First-principles data

Task: estimate the r2SCAN meta-GGA result for the strontium gold phosphide SrAuP in No. 36 (remark: without LO-TO splitting).
Answer: highest zone-center phonon frequency 312 cm-1